a-SiO2 with a surface OH coverage of 4.1 per nm², reaction O-H* + APTES → O-Si(OEt)2(C3H8N)* + EtOH (APTES = (3-aminopropyl)triethoxysilane), supercell area 1.45 nm², p_gas = 10 Pa by transition-state theory on r2SCAN+rVV10 (remark: this method missed its lab check on sticking probabilities; a lower path may exist; one patch of a glass that a learned potential made; the slab has a lower form; with estimated vibrations) -> log10 of the site-normalised net rate (s⁻¹) at 150 °C, parallel reactions not considered -1.1, log10 of the site-normalised net rate (s⁻¹) at 250 °C, parallel reactions not considered 0.1, log10 of the site-normalised net rate (s⁻¹) at 350 °C, parallel reactions not considered -0.7, log10 of the site-normalised net rate (s⁻¹) at 450 °C, parallel reactions not considered -1.2